First-principles data

Q: What does PBEsol give for KLu₂FeS₆ (R-3)?
A: The lowest optical-branch frequency at the BZ center (negative for an imaginary mode) is 31.14 cm⁻¹.

Q: What does PBEsol give for ordered Mg₀.₂₅Zn₀.₇₅Se (P-4m2)?
A: The elastic Debye temperature θD is 260.4 K.

Task: estimate the r2SCAN result for MgMn₃SeTe₃ (C2).
Answer: electron effective mass 0.99 m_e

Q: What does r2SCAN give for HfPdSi (P-62m)?
A: The mass density is 10.79 g/cc, the average nearest-neighbor distance ⟨dNN⟩ is 2.577 Å, the lattice constant a is 6.585 Å, the c is 3.849 Å and the closest interatomic contact involving palladium is 2.489 Å.